First-principles data

At the HSE06 hybrid DFT level, Hf-site Be in m-HfO₂ (charge -1, spin 1/2, about C1 symmetry, nucleus: O with 3 Hf at 2.05 to 2.10 Å, 2.83 Å from the atom with the most spin) (remark: this charge is never the stable one) shows a ¹⁷O principal hyperfine coupling constant (smallest in magnitude) of -1.51 MHz, a ¹⁷O HFC principal value A_ii (second largest in magnitude) of -1.69 MHz, a largest-magnitude principal value of the ¹⁷O hyperfine tensor of -8.74 MHz and a core-polarization contribution to the ¹⁷O isotropic hyperfine coupling constant of 1.66 MHz.
According to ωB97X-D3(BJ), gaseous Mo(HCOO)(acac)2(OH) (acac: acetylacetonate) has a permanent dipole moment of 6.30 D.
At the r2SCAN with half a core hole level, an O atom (neighbours Ga at 1.85 Å (which has 4 O), In at 2.09 Å (5 O), In at 2.14 Å (5 O)) in a-In–Ga–Zn–O with cation ratio In:Ga:Zn = 2:3:1 (sample 7, generated by quenching, no defect introduced, smeared by 1 eV, energy axis anchored to the peak position measured for ZnO) (remark: such values missed their lab check; a learned potential made the glass) shows an onset energy of the oxygen K-edge NEXAFS spectrum at the 0.25 Mb level of 531.27 eV, a center of mass of the O K-edge XAS spectrum between 528 and 548 eV of 538.65 eV, an O K-edge NEXAFS peak position (1st of 6) of 532.7 eV, an E_peak (O K-edge XAS, 2nd of 6 peaks) of 534.4 eV, an energy position of peak 3 of 6 in the O K-edge absorption spectrum of 537.5 eV and an energy of the 4th of 6 peaks in the oxygen K-edge X-ray absorption spectrum of 539.8 eV.
According to RPBE//r2SCAN+rVV10, the removal of one surface atom as MoBr4(g) on initially bare Mo(100), after adsorbing 10.1 Br per nm² (0.79 nm² cell) (remark: not checked against measurements; an upper bound; r2SCAN+rVV10's magnetism here may be an artefact) has a ΔE_removal at the most favorable site found, with any ligands drawn from the surface of 1.85 eV.
According to r2SCAN meta-GGA, Si-site Au in α-quartz SiO₂ (energetically preferred configuration in each charge state) (remark: not checked against measurements) has a defect relaxation volume in charge state +1 at E_F = E_VBM of 20.3 Å³ and a relaxation volume in charge state +1 with the Fermi level at the conduction band minimum of 35.2 Å³.
At the r2SCAN ΔSCF level, interstitial H in zinc-blende CdTe (charge +1, atom: Te with 1 H at 1.67 Å and 3 Cd at 2.93 to 2.94 Å, 1.7 Å from the defect) (remark: such values missed their lab check, which had only other elements) shows a Te 3d XPS chemical shift relative to the defect-free host of 1.30 eV, a Te 3d initial-state CLS vs. defect-free bulk of 1.02 eV and a final-state term of the Te 3d CLS (referenced to the defect-free bulk) of 0.28 eV.
According to r2SCAN-D4/SMD//B3LYP-D4, the oxidative reaction of CH3C(O)OOH with the Si–H bond of Si(SiH₃)(OH)₂–H (a molecular model of silicon) in aqueous medium (multistep oxidation in 1 M etchant with 3 extra explicit solvent waters) (remark: this method missed its lab check) has a ΔG_IM relative to the sum of the isolated reactants (adduct intermediate, T = 25 °C) of 40.6 kJ/mol and a ΔG‡ of TS2 measured from the separated reactants at 25 °C (H–O formation with Si–H and O–O scission) of 48.5 kJ/mol.
At the r2SCAN+rVV10 level, the etch step Cl2(g) → Cl (on 1 O and 2 Zr) + Cl (on 1 Zr) (Cl2 breaking its Cl-Cl bond) on bare monoclinic ZrO2(001) (1.07 nm² cell) (remark: the molecule's bond ends only stretched, and its full parting wasn't followed; the surface is metastable, as it has a lower form) shows a dipole change Δμ per cell along the outward surface normal (adsorbed-product state minus starting surface) of -0.22 e Å.
At the optB88-vdW//rev-vdW-DF2 level, the reaction AlI* + H* → Al* + HI* on Al/Cu-terminated θ-CuAl2(101) (remark: the same calculation in rev-vdW-DF2 missed its lab check; only an estimate, as no saddle converged) shows an activation energy E_a (reference: reactants adsorbed separately) of 1.83 eV.
According to r2SCAN meta-GGA, W solute in orthorhombic Ni₂Si (space group Pnma, orthorhombic) (chemical potentials bounded by the elemental phases or spontaneous vacancy formation, competing compounds not considered) (remark: not checked against measurements; this route is in doubt) has an activation energy for interstitial diffusion at equilibrium under Ni-rich conditions, referenced to the most stable site of 5.00 eV and an activation energy for interstitial diffusion at equilibrium under Si-rich conditions, referenced to the most stable site of 5.59 eV.
At the optB88-vdW//rev-vdW-DF2 level, NH₂* on Ir(111) with C5H5 preadsorbed at 1.9 nm⁻² (slab area 1.61 × 10⁻¹⁴ cm² per cell) (remark: the same calculation in rev-vdW-DF2 missed its lab check on clean surfaces; the layer rearranges into a lower form than its reference) shows a ΔE_f [NH₃(g)/H₂(g) reference] of -0.19 eV.
At the PBE0-D3(BJ)//ωB97X-D3(BJ) level, the gas-phase dissociative ionization e⁻ + YCp2H → YCp2⁺ + H + 2 e⁻ (remark: not checked against measurements) shows a thermochemical threshold at 0 K of 7.76 eV.
At the HSE06 hybrid DFT level, N on O's site near the interface of amorphous Al2O3 on amorphous In3GaZn2O8 (0.1 Å into the amorphous In3GaZn2O8 from interface 1, at a site bonded to 1 Al + 1 Ga + 1 In) (remark: one site in one model; its depth differs with its charge; this method missed its lab check) shows a Fermi-contact term A_iso for N-14, atom of highest spin density, q = +4 of 15.2 MHz.
According to ωB97X-V, the product complex (PC) for the ligand exchange WHCl₄(g) + AlH₃(g) → WH₂Cl₃(g) + AlH₂Cl(g) (multiplicity = 2) has an overall charge on the first reactant's atoms by Hirshfeld (stockholder) partitioning of -0.15 e and an excess of spin-up over spin-down electrons on the first reactant's atoms of 0.98.
According to HSE06 on r2SCAN geometries, an O atom (bonded to 2 Ga and 1 Zn; 3.68 Å from the defect) at interstitial H (charge -1; as a hydroxyl; nearest metals Ga at 2.3 Å, Ga at 2.4 Å, Ga at 2.6 Å, Zn at 2.7 Å and Ga at 3.1 Å) in amorphous Ga-Zn oxide (Ga:Zn = 5:1) (remark: such values missed their lab check; a learned potential made the glass; metals trap two of the electrons) has a nuclear quadrupole coupling constant C_Q of ¹⁷O of -3.07 MHz.
According to RPBE//rev-vdW-DF2, adsorbed AlHCl₂ → adsorbed AlCl₂ + adsorbed H on η2-CuAl(001) with Al/Cu termination, lattice axes labelled so that b < c < a (remark: this method puts whole depositions too far uphill) has a ΔE_rxn (species adsorbed separately) of 0.28 eV.
According to r2SCAN meta-GGA, an O atom (bonded to 1 Ga and 2 Zn; 2.90 Å from the defect) at interstitial H (charge -1; as H on metal; nearest metals Ga at 1.6 Å, Zn at 2.9 Å, Zn at 3.1 Å, Ga at 3.2 Å and Zn at 3.4 Å) in a-Ga-Zn-O (cation ratio Ga:Zn = 1:2) (remark: not checked against measurements; a learned potential made the glass; usually not the lowest form at this charge; without the cell's charged background, about 0.2 eV higher per unit of positive charge; with the core hole its sign may differ) has an initial-state O 1s core-level shift (CLS) from the mean O binding energy in the defect-free film of -0.74 eV and an initial-state contribution to the O 1s binding energy shift, referenced to the same atom with no defect present of -0.36 eV.
According to rev-vdW-DF2, Ta(NH3)Cp2 adsorbed on N-terminated ε-TaN(10-11) has a nearest surface N distance from adsorbate Ta of 2.04 angstrom, a nearest-neighbour distance from adsorbate Ta to surface Ta of 2.94 angstrom, a nearest surface Ta distance from adsorbate C of 2.32 angstrom, a nearest surface Ta distance from adsorbate H of 2.16 angstrom, a longest tantalum-carbon bond length in the adsorbate of 2.51 angstrom and a longest C-C bond length in the adsorbate of 1.54 angstrom.
At the PBEsol on HSE06 geometries level, the F-Mn pair (Fᵢ–Mn_Ga) in wurtzite GaN (charge +2, spin 1/2, about Cs symmetry, nucleus: Ga with 4 N at 1.93 to 2.04 Å, 3.24 Å from the atom with the most spin, mean of 2 alike) (remark: may be spin-contaminated) shows a C_Q(⁶⁹Ga) of 26.0 MHz and a site spin magnetisation (Voronoi-cell integration) of 0.006 electrons.
At the ωB97M-V//ωB97X-D3(BJ) level, the gas-phase dissociation PtCl2(tmeda)⁻ (in loosely held pieces) → PtCl(tmeda)⁻ (rearranged) + Cl (tmeda: tetramethylethylenediamine) (remark: not checked against measurements) shows a reaction energy for dissociation at 0 K of 3.69 eV.
At the HSE06 on HSE06+D3(BJ) geometries level, a Si atom (bonded to 3 O at 1.61 to 1.63 Å and 1 Si at 2.42 Å; 1.4 Å from the defect's centre; 3.5 Å into the amorphous SiO2 from the interface) at an O vacancy (charge 0; 2.7 Å into the amorphous SiO2 from the interface) in a stack of a-SiO₂ on monolayer MoS₂ (remark: one small model of the interface) shows a ground-state IAO charge of Si of 1.45 e.
According to DFT (PBEsol), the band of the antisymmetric Si-C stretch of CH3 bonded to Si (mixed with the rock of CH3 bonded to Si; 2 modes per cell) at the reacting site after the step O-H* + SiMe3(NMe2) → O-SiMe3* + HNMe2 on hydroxylated h-La₂O₃(0001) (10.0 OH nm⁻²) (computational cell 1.2 nm² in area) (remark: such values missed their lab check in r2SCAN+rVV10; one of several forms of this termination; the product may have lower forms) has a harmonic vibrational frequency (intensity-weighted average) of 648 cm⁻¹.
At the PBEsol ΔSCF on r2SCAN+rVV10 geometries level, a C atom (bonded to 3 F and C; one of 2 alike) of intact adsorbed hexafluoroacetylacetone (enol) on bare Cu(100) (coverage 0.99 per nm²) (remark: its lab check passed, but had no case like this) shows a C 1s binding energy (referenced to the Fermi level, calibrated to one measured line) of 291.19 eV.
At the transition-state theory on HSE06-D3(BJ)//r2SCAN+rVV10 level, the etch step (*Ge)GeCl3 + HCl(g) → *GeH + GeCl4(g) (HCl breaking the last Ge-Ge back bond) on Ge(111), with one H on each top Ge atom (1.25 nm² cell) (remark: r2SCAN+rVV10 missed its lab check on barriers) shows a log10 of the rate of passage through the TS in s⁻¹ per free site from the gas-phase reactant at 1 Torr and 25 °C of -32.5, a log10 of the rate of passage through the TS in s⁻¹ per free site from the gas-phase reactant at 1 Torr and 250 °C of -17.4, a log10 of the rate of passage through the TS in s⁻¹ per free site from the gas-phase reactant at 1 Torr and 600 °C of -9.2, a log10(k/s⁻¹) for barrier crossing from the adsorbed state at 25 °C of -27.5, a log10(k/s⁻¹) for barrier crossing from the adsorbed state at 250 °C of -10.8 and a log10(k/s⁻¹) for barrier crossing from the adsorbed state at 600 °C of -1.9.
At the r2SCAN on r2SCAN+rVV10 geometries level, reacted HfCp(NMe2)3 (split into C9H17FHfN2 (with F from the slab, with no bond to the surface) and C2H6N (on Si)) on F-terminated Si(100)-(2×1) (one F per dimer atom) (coverage = 0.85/nm2) (remark: other products may be lower) shows a change in the vacuum energy level from the adsorbate-free to the adsorbate-covered surface of -1.32 eV.
According to HSE06 hybrid DFT, the Zn-F pair (Zn_In–F_O) in c-In₂O₃ (energetically preferred configuration in each charge state) (remark: not checked against measurements) has a defect relaxation volume in charge state +1 at E_F = E_VBM of -2.3 Å³ and a relaxation volume in charge state +1 with the Fermi level at the conduction band minimum of 3.7 Å³.
According to B3LYP-D4/C-PCM, the first transition state in the aqueous cleavage of the Si-C bond of Si(OH)3-C2H5 (a cluster model of a low-k film, as made or after a plasma) by HF2⁻ (3 further explicit waters, etchant at 1 mol/L, associative path; at this point: Si-F forms) has a Si-C bond distance (bond to the leaving group) of 1.866 angstrom, a magnitude of the unstable-mode frequency of 167 cm⁻¹, a length of the partially formed Si-F bond of 2.269 angstrom and an attack angle relative to the bond to the leaving group of 86 deg.
According to r2SCAN meta-GGA, an In atom (bonded to 6 O; to 5 O without the defect; 3.57 Å from the defect) at an O vacancy with one H 2.7 Å away (charge -1; as H on metal; the missing O was bonded to 1 In, 1 Ga and 1 Zn; the metals nearest to the vacant site are Ga at 1.6 Å, Zn at 1.7 Å, In at 2.3 Å, Zn at 3.2 Å and Zn at 3.7 Å) in a-In–Ga–Zn–O with cation ratio In:Ga:Zn = 5:1:6 (remark: not checked against measurements; a learned potential made the glass; it may ionize in a larger cell; metals trap two of the electrons, and in HSE06 such forms are almost never as stable as charge +1; without the cell's charged background, about 0.2 eV higher per unit of positive charge; with the core hole its sign may differ) has an initial-state In 1s core-level shift (CLS) from the mean In binding energy in the defect-free film of 0.18 eV and an initial-state contribution to the In 1s binding energy shift, referenced to the same atom with no defect present of -0.08 eV.
At the r2SCAN+rVV10//rev-vdW-DF2 level, CH₃C(O)CHCCH₂/RuAl(110) with mixed Al/Ru termination (remark: the same calculation in rev-vdW-DF2 missed its lab check on binding energies; the slab's lower magnetic state isn't used) shows a harmonic Gibbs free energy of adsorption at 10 Pa and 200 °C of -2.17 eV, a harmonic Gibbs free energy of adsorption at 10 Pa and 300 °C of -1.85 eV and a harmonic Gibbs free energy of adsorption at 10 Pa and 400 °C of -1.54 eV.
According to HSE06 on r2SCAN geometries, an O atom (bonded to 1 In and 2 Ga; 2.67 Å from the defect) at interstitial H (charge +1; as a hydroxyl; nearest metals In at 2.3 Å, In at 2.6 Å, In at 2.7 Å, In at 2.7 Å and Ga at 3.0 Å) in a-In-Ga-O (cation ratio In:Ga = 2:1) (remark: such values missed their lab check; a learned potential made the glass) has a nuclear quadrupole coupling constant C_Q of ¹⁷O of 5.90 MHz.
At the optB88-vdW//rev-vdW-DF2 level, the surface reaction SiH₃Cl* → SiH₃* + Cl* on silicon-terminated NbSi₂(101̄2) precovered with 7.8 CH₃/nm² (slab area 1.53 × 10⁻¹⁴ cm² per cell) (remark: the same calculation in rev-vdW-DF2 missed its lab check on clean surfaces' barriers; the surface itself rearranges; the layer rearranges into a higher form than its reference, and a lower one may exist; the barrier may be too high, as the path starts above the reactants' lowest state; may include a further rebuilding of the surface; the barrier may be too low, as DFT didn't follow the whole path) shows an activation energy (E_a) relative to the adsorbed reactant state of 0.78 eV and a reverse E_a relative to isolated adsorbed products of 1.34 eV.
According to HISS, C_i near the Al₂O₃/4H-SiC(0001) interface (4.0 Å into the amorphous Al2O3 from interface 2, the C face, (000-1), of 4H-SiC against Al2O3, bonded to 1 Al + 2 O at charge +2, bonded to 5 Al at charge -4, Fermi level at the VBM of 4H-SiC, against graphite) (remark: one site in one model; includes a wider rearrangement of the stack; not checked against measurements) has a formation energy (q = 0) of 3.16 eV.